Calculated properties

Task: estimate the r2SCAN result for InNb3Ti4 (P4/mmm, No. 123).
Answer: In NQCC (absolute value) 6.24 MHz and highest-frequency In NQR line 1.04 MHz

Task: estimate the r2SCAN result for TaSnAlO6 (P-31c, No. 163).
Answer: O NQCC (absolute value) 4.49 MHz and highest-frequency O NQR line 1.27 MHz

Task: estimate the r2SCAN result for MnSrN2 (P2_1/c, No. 14).
Answer: Mn NQCC (absolute value) 29.0 MHz and highest-frequency Mn NQR line 7.89 MHz

Q: What does r2SCAN+U give for MnLiCs2O4 (Cmc2_1, No. 36)?
A: The Mn NQCC (absolute value) is 6.41 MHz and the highest-frequency Mn NQR line is 1.91 MHz.

Task: estimate the r2SCAN+rVV10 result for BeK2Te2 (Ibam, No. 72).
Answer: Be NQCC (absolute value) 0.032 MHz, highest-frequency Be NQR line 0.017 MHz, Vzz(Te) -17.6 ×10²¹ V/m² and Te quadrupolar asymmetry parameter ηQ 0.17

Q: What does r2SCAN+U give for CuGaRhO4 (Imma)?
A: The Ga NQCC (absolute value) is 15.2 MHz, the highest-frequency Ga NQR line is 7.83 MHz, the Vzz(Rh) is -4.20 ×10²¹ V/m² and the Rh quadrupolar asymmetry parameter ηQ is 0.88.

Q: What does r2SCAN+rVV10 give for C13H12Br2N2OZn (P-1, No. 2)?
A: The O NQCC (absolute value) is 14.8 MHz and the highest-frequency O NQR line is 4.33 MHz.

Task: estimate the r2SCAN result for Ga6La2Ca (P6/mmm, No. 191).
Answer: La NQCC (absolute value) 13.2 MHz, highest-frequency La NQR line 2.83 MHz, Vzz(Ga) -1.77 ×10²¹ V/m², Ga quadrupolar asymmetry parameter ηQ 0.35, Ga NQCC (absolute value) 7.31 MHz and highest-frequency Ga NQR line 3.73 MHz